Calculated properties

1. 4H-SiC (P6_3mc), As-for-Si substitution complexed with a vanadium-for-Si substitution, 4H polytype, charge +1, spin 1/2, on the hexagonal site of Si and the quasi-cubic site of Si, about Cs symmetry, nucleus: Si with 4 C at 1.87 to 1.89 Å, 3.11 Å from the atom with the most spin, mean of 2 alike: HSE06 (remark: the isotropic part lacks core polarization) ²⁹Si isotropic hyperfine coupling constant -10.4 MHz, b(²⁹Si) (A∥ = a + 2b) -0.78 MHz
2. wurtzite ZnO, Cu_Zn-Na_Zn complex, charge -1, spin 1/2, about Cs symmetry, nucleus: Cu with 4 O at 1.86 to 2.00 Å, part of the defect and with the most spin: HSE06 (remark: transition-metal guests' couplings missed their lab check; much of the isotropic part may be the PAW potential's error; the orbital term is left out, and may be large) smallest-magnitude principal value of the ⁶³Cu hyperfine tensor -203 MHz, intermediate-magnitude principal value of the ⁶³Cu hyperfine tensor 308 MHz, largest-magnitude principal ⁶³Cu HFCC -688 MHz, A_iso^core(⁶³Cu) -238 MHz
3. rhombohedral LaAlO3 (R-3c), interstitial Ru: G₀W₀@r2SCAN + r2SCAN relaxation energies (remark: a lower state may be missing; less sure for a partly filled d or f shell; r2SCAN misplaces the host's 4f levels; an unsure finite-size correction; the carriers may be the host's own; a charge may not be stable; the host's gap may be too narrow; not converged with the cell's size; not checked against measurements) charge-state transition level (5+/4+) referenced to the VBM 0.09 eV
4. stibnite Sb2S3 (Pnma), point defect C_Sb, Wyckoff 4c, CN = 5 (S), d_avg = 2.70 Å: r2SCAN+rVV10 with HSE06 band edges (remark: this method missed its lab check) charge-state transition level (+/0) referenced to the VBM 1.29 eV, charge-state transition level (+/0) under the CBM 0.54 eV, charge-state transition level (0/−) referenced to the VBM 1.56 eV, charge-state transition level (0/−) under the CBM 0.27 eV
5. hydroxylated (001) face of monoclinic-phase HfO2 bearing 7.6 bridging OH groups per square nanometer, surface O atom (bonded to 2 Hf, and to Ta of the adsorbate; 0.6 Å below the adsorbate-free surface's top heavy atom; one of 2 alike) beside the adsorbed product of the step O-H* + Ta(NtBu)(NEt2)3 → O-Ta(NtBu)(NEt2)2* + HNEt2, areal coverage of 0.95 per square nanometer: HSE06 ΔSCF on r2SCAN+rVV10 geometries (remark: its lab check passed, but had no case like this; the product may have lower forms) O 1s core ionization energy (relative to the vacuum level of the surface with no adsorbate, calibrated using one experimental peak) 534.88 eV, oxygen 1s core-electron binding energy shift (ΔCEBE) from the same level in the substrate -0.43 eV
6. PtAl2 (Fm-3m), Mn migration by the vacancy mechanism, on Al's site, paired with a vacancy of Al, rich limits set by the pure elements or spontaneous vacancies, ignoring other compounds: PBEsol on r2SCAN geometries (remark: the same calculation in r2SCAN missed its lab check; diffusion in real samples may be far faster) diffusion activation energy at the equilibrium vacancy concentration under Pt-rich conditions 2.13 eV, diffusion activation energy at the equilibrium vacancy concentration under Al-rich conditions 3.43 eV
7. amorphous phase of In-Ga-Zn-O with 1:2:1 cation stoichiometry, O atom (neighbours Ga at 1.75 Å (which has 3 O), Zn at 1.98 Å (4 O), In at 2.25 Å (6 O); 3.41 Å from the defect) at an O vacancy (charge +2; the missing O was bonded to 2 In and 1 Ga; nearest metals Ga at 2.4 Å, In at 2.4 Å, In at 2.4 Å, Zn at 3.0 Å and In at 3.6 Å): LAK with a full core hole on r2SCAN geometries (remark: such values missed their lab check; a learned potential made the glass) O K-edge absorption onset shift relative to the same atom without the defect -1.91 eV, shift in the center of gravity of the O K-edge absorption relative to the same atom without the defect 0.06 eV
8. β-Si3N4(0001) with 6.0 NH2 and 6.0 NH per nm², etch step (*N)SiF3 + Cl2(g) → *NCl + SiClF3(g) (Cl2 breaking the last Si-N back bond; once the site has reacted with 2 HF; the site also has a dative bond), 1.50 nm² cell: HSE06-D3(BJ)//r2SCAN+rVV10 (remark: r2SCAN+rVV10 missed its lab check on barriers; a higher saddle may lie on the way; a lower path may exist; other bonds change too; the reference surface relaxed to a lower form) activation energy E_a with respect to the adsorbed reactant state 1.41 eV, E_TS (relative to separated reactants) 1.02 eV, overall reaction barrier, taken as the greatest climb from any state to a later one on the energy profile including desorption 1.41 eV
9. W(NtBu)2(NMe2)2 adsorbed on Ge(100)-(2×1), with one OH and one H on each dimer, and every OH on the same side of the row, molecularly adsorbed at 0.39 per nm²: RPBE-D3//r2SCAN+rVV10 (remark: not checked against measurements) adsorption energy (negative if bound) -0.86 eV
10. bixbyite In2O3 (Ia-3), point defect Te_O, total magnetization (μB): 1 for q = +3, 0 for q = +2, metastable minimum for q = +2: HSE06 (remark: it has rearranged away from the named sites; one charge is never the lowest (negative U)) charge-state transition level (3+/2+) referenced to the VBM 1.70 eV, charge-state transition level (3+/2+) under the CBM 0.91 eV
11. O3 adsorbed on Ru(0001) precovered with 3.1 Me-amd per nm², 1.59 nm² cell, Me-amd: N,N'-dimethylacetamidinate: optB88-vdW//rev-vdW-DF2 (remark: the same calculation in rev-vdW-DF2 missed its lab check on clean surfaces; includes a transfer of charge that depends on the cell, and is probably overstated; an adsorbed state may be short-lived; only a state on top of the layer, and a chemisorbed one may have been missed; it may split as it lands) adsorption energy E_ads (negative = bound) -1.85 eV
12. anatase TiO2 (I41/amd), vanadium (V, which isn't a vacancy) on Ti's site, net spin 1 μB at charge 0 and 2 μB at charge -1: HSE06 (remark: the host also self-traps holes; such barriers missed their lab check, and real ones can be far lower) Marcus barrier for hole capture in charge state -1 1.00 eV
13. gaseous Cu(O2CH)2, name: bis(formato)copper: G0W0@ωB97X-D3(BJ)//ωB97X-D3(BJ) (remark: not checked against measurements) vertical ionization energy from occupied level 13 (counted from the HOMO, degenerate levels as one) 14.0 eV, vertical ionization energy from occupied level 14 (counted from the HOMO, degenerate levels as one) 14.2 eV, vertical ionization energy from occupied level 15 (counted from the HOMO, degenerate levels as one) 14.4 eV, vertical ionization energy from occupied level 16 (counted from the HOMO, degenerate levels as one) 14.8 eV, vertical ionization energy from occupied level 17 (counted from the HOMO, degenerate levels as one) 15.9 eV, vertical ionization energy from occupied level 18 (counted from the HOMO, degenerate levels as one) 16.1 eV
14. gas-phase oxidative addition NbCp(CO)3 + SiH2Cl2 → Nb(SiH2Cl)CpCl(CO)3: PW6B95-D3(BJ)//ωB97X-D3(BJ) (remark: the same calculation in ωB97M-V missed its lab check on transition metals' reaction enthalpies) ΔH of reaction at 298 K -108.2 kJ/mol
15. bare Ta(110) slab, C atom (in C6H18HfN3; bonded to 3 H and N; C-N 1.47 Å; one of 5 alike) of the adsorbed product of the step Hf(NMe2)4 → Hf(NMe2)3* + NMe2*, areal coverage of 0.81 per square nanometer: RPBE ΔSCF on r2SCAN+rVV10 geometries (remark: its lab check passed, but had no case like this; the product may have lower forms) C 1s core-level binding energy (CLBE, Fermi-level reference, aligned to one measured peak) 285.64 eV
16. PtSi (Pnma), cleavage on the (001) plane, MnP-type structure, axes b < a < c, cut between atomic planes 0.98 Å apart, with Si outermost on both sides: r2SCAN (remark: in r2SCAN the structure is unstable, or nearly so, even before it's strained) traction at a rigid opening displacement of 1.05 Å 18.4 GPa, traction at a rigid opening displacement of 1.4 Å 12.6 GPa, traction at a rigid opening displacement of 1.9 Å 6.29 GPa, traction at a rigid opening displacement of 2.6 Å 2.00 GPa, traction at a rigid opening displacement of 3.6 Å 0.56 GPa